Crystal	Case	Theory	Remark	Result
cluster of 4 Re atoms on α-cristobalite SiO₂(101) with 4.9 surface F per nm²	lowest-energy isomer identified, without surface reaction	rev-vdW-DF2	the same calculation in r2SCAN+rVV10 missed its lab check; rests on an intact structure that is metastable against reacting with the surface	energy gain per atom on clustering of isolated adatoms (positive if clustering is favorable) 3.42 eV; energy to remove one atom from the cluster as an isolated adatom 5.57 eV; formation energy per metal atom (reference: bulk metal) 4.51 eV; per-atom atomisation energy of the adsorbed cluster into gas-phase atoms, leaving the clean slab 3.58 eV
a 5-atom Mg cluster on bare GaAs(110)	lowest form found, unreacted with the surface	r2SCAN+rVV10	this method missed its lab check; the flat form isn't level	energy gain per atom on clustering of isolated adatoms (positive if clustering is favorable) 0.10 eV; formation energy per metal atom (reference: bulk metal) 0.09 eV; per-atom atomisation energy of the adsorbed cluster into gas-phase atoms, leaving the clean slab 1.73 eV; splitting energy into 3-atom + 2-atom adsorbed clusters 0.80 eV
a 6-atom Sb cluster on bare Si(100), with buckled dimers (p(2×2))	lowest form found, unreacted with the surface	HSE06+D3(BJ)//r2SCAN+rVV10	the same calculation in r2SCAN+rVV10 missed its lab check; the intact adatom is only metastable	energy gain per atom on clustering of isolated adatoms (positive if clustering is favorable) 0.68 eV